Calculated properties

SCAN+rVV10 gives Ti2VTaSe8 (P-1, No. 2) an electronic density of states near the Fermi level (within about 0.4 eV) of 0.405 states/eV per atom, a spin polarisation near the Fermi level of 55.46 % and a largest local magnetic moment (spin contribution) of 1.737 μ_B.

DFT-HSE06 predicts that Zr5TaRu8Ga2 (P2/m) (+2.4% biaxial strain in the (100) plane) has an electronic density of states near the Fermi level (within about 0.4 eV) of 0.236 states/eV per atom, an E(ε) − E(0) of 20.07 meV per atom and an average in-plane stress (σ_xx + σ_yy)/2 (tensile > 0) of 8.074 GPa.

PBEsol+D3 predicts that C6H10Te6 (C2, No. 5) (under 6 GPa) has an electronic density of states near the Fermi level (within about 0.4 eV) of 0.161 states/eV per atom.

DFT-PBEsol predicts that PuSi3 (P4/mmm) has an electronic density of states near the Fermi level (within about 0.4 eV) of 0.925 states/eV per atom and a largest local magnetic moment (spin contribution) of 4.116 μ_B.

MS-B86bl predicts that HfCoSi (Pnma) (-1.2% biaxial strain in the (001) plane) has an electronic density of states near the Fermi level (within about 0.4 eV) of 0.649 states/eV per atom.

MN15-L gives Ta2TiNb3C6 (P3m1) an electronic density of states near the Fermi level (within about 0.4 eV) of 0.416 states/eV per atom.

vdW-DF-C09 predicts that Ru3Ir3Ti2 (P-3m1, No. 164) has an electronic density of states near the Fermi level (within about 0.4 eV) of 1.013 states/eV per atom.

r²SCAN+D3(BJ) gives Ta2Ti2Se7Te (Pm, No. 6) (under biaxial strain of -3% in the (001) plane) an electronic density of states near the Fermi level (within about 0.4 eV) of 0.416 states/eV per atom, an E(ε) − E(0) of 21.14 meV per atom and an average in-plane stress (σ_xx + σ_yy)/2 (tensile > 0) of -4.977 GPa.

PBEsol+SOC predicts that Sr8Ir4CoPt3 (R3m) has an electronic density of states near the Fermi level (within about 0.4 eV) of 0.785 states/eV per atom, a largest local magnetic moment (spin contribution) of 1.319 μ_B and a largest orbital moment magnitude on any atom of 0.062 μ_B.

OFR2 gives CsMnC3N3 (Fm-3m) (-0.75% uniaxial strain along [111]) an electronic density of states near the Fermi level (within about 0.4 eV) of 0.225 states/eV per atom, a spin polarisation near the Fermi level of -97.73 % and a largest local magnetic moment (spin contribution) of 1.470 μ_B.

DFT-r2SCAN gives Ti2W2CoAl7 (Imm2) an electronic density of states near the Fermi level (within about 0.4 eV) of 0.668 states/eV per atom.

DFT-r2SCAN predicts that Sc4BiSe3 (P2/c) has an electronic density of states near the Fermi level (within about 0.4 eV) of 0.553 states/eV per atom and a total-energy difference E − E(ordered I4/mmm) of -23.06 meV per atom.